{"formula": "gaseous LaO", "case": "name: lanthanum monoxide", "xc": "ωB97M-V//ωB97X-D3(BJ)", "La 6s share of the orbital emptied by vertical ionization [%]": 85, "share of the orbital emptied by vertical ionization that lies outside the free atoms' occupied shells [%]": 12, "root-mean-square radius of the orbital emptied by vertical ionization [Å]": 2.5}